First-principles data

Crystal	Case	Method	Remark	Result
aqueous-phase scission of the germanium–oxygen bond in Ge(OH)2F-OGe(OH)3 (a molecular model for GeO2) by the HF2⁻ ion	3 additional explicit H₂O, etchant at 1 mol L⁻¹, associative reaction path	ωB97M-V/SMD//B3LYP-D4	this method missed its lab check	gas-phase electronic contribution to ΔG‡ at 25 °C 99.8 kJ mol⁻¹; contribution of implicit solvation to the free energy of activation at 25 °C -66.4 kJ mol⁻¹; zero-point energy contribution to the Gibbs free energy of activation at 25 °C -3.4 kJ mol⁻¹; thermal enthalpy component of the free energy barrier at 25 °C -1.5 kJ mol⁻¹; -TΔS term in the Gibbs free energy barrier at 25 °C 4.5 kJ mol⁻¹
β-Si3N4(10-10) after exchange of 0.8 N/nm² for Cl at a Cl:N ratio of 3:1, starting from the bare surface	reaction N(surface) + 3/2 Cl2(g) → 3 Cl(surface) + 1/2 N2(g), 1.32 nm² supercell	r2SCAN+rVV10	not checked against measurements; a rebuilt layer, which a real surface needn't reach	mean reaction energy between zero coverage and this coverage -9.15 eV
amorphous In-Ga-Zn-O (In:Ga:Zn = 1:3:2)	Zn atom (neighbours O at 2.01, 2.02, 2.06 and 2.23 Å; H at 1.78 Å; nearest metal In at 2.97 Å; 1.78 Å from the defect) at interstitial H (charge -1; as H on metal; nearest metals Zn at 1.8 Å, In at 1.9 Å, Ga at 2.7 Å, In at 3.2 Å and Ga at 3.2 Å)	DFT-r2SCAN	such values missed their lab check; a learned potential made the glass; usually not the lowest form at this charge	electric quadrupole interaction constant C_Q(⁶⁷Zn) 19.2 MHz; asymmetry ηQ of the quadrupole coupling tensor 0.47
an adlayer of CH on Si-terminated C49-TiSi2(021) (axes a < c < b)	1.36 nm² cell	r2SCAN+rVV10//rev-vdW-DF2	not checked against measurements	integral formation energy per adsorbate at 0.7 nm⁻², CH4(g)/H2(g) references 0.67 eV; integral formation energy per adsorbate at 2.2 nm⁻², CH4(g)/H2(g) references 0.62 eV; integral formation energy per adsorbate at 3.7 nm⁻², CH4(g)/H2(g) references 0.61 eV; integral formation energy per adsorbate at 4.4 nm⁻², CH4(g)/H2(g) references 0.81 eV; integral formation energy per adsorbate at 5.9 nm⁻², CH4(g)/H2(g) references 1.10 eV; integral formation energy per adsorbate at 7.4 nm⁻², CH4(g)/H2(g) references 1.28 eV
H3PO4-assisted hydrolysis of the Si–N bond in the SiCN cluster model Si(CH3)3-NHSiH3 in aqueous solution	1 M etchant, +3 explicit H2O, direct reaction, no adduct formed	PBE0-D3(BJ)/SMD//B3LYP-D4	this method missed its lab check; the change with temperature is unreliable; ωB97M-V's Si-N barriers are far below those from measured etch rates	log10 of the Eyring rate constant per bond (s⁻¹) at 80 °C and 1 M etchant 3.8; log10 of the Eyring rate constant per bond (s⁻¹) at 160 °C and 1 M etchant 3.7
surface reaction Ta(CH3)(NH2)Cl2* → Ta(NH2)Cl2* + CH3* on the N termination of ε-phase TaN(10-11)	-	r2SCAN+rVV10//rev-vdW-DF2	the same calculation in rev-vdW-DF2 missed its lab check; the barrier may be too low, as DFT didn't follow the whole path	activation barrier relative to the adsorbed reactant 0.64 eV
amorphous In-Zn-O with In:Zn = 1:2	O atom (of a hydroxyl; neighbours In at 2.09 Å (which has 5 O), In at 2.17 Å (6 O); H at 0.980 Å; 0.98 Å from the defect) at interstitial H (charge +1; as a hydroxyl; nearest metals Zn at 2.3 Å, In at 2.6 Å, In at 2.8 Å, In at 2.9 Å and Zn at 3.2 Å)	LAK ΔSCF on r2SCAN geometries	a learned potential made the glass; without the cell's charged background, about 0.2 eV higher per unit of positive charge	O 1s binding energy relative to the average for oxygen in the defect-free film 1.53 eV
SiH3⁻ + AlCl fragmentation channel in DEA to gaseous Al(SiH3)Cl	-	r2SCAN-D4//ωB97X-D3(BJ)	not checked against measurements	minimum energy thermochemically required for the reaction at 0 K -0.07 eV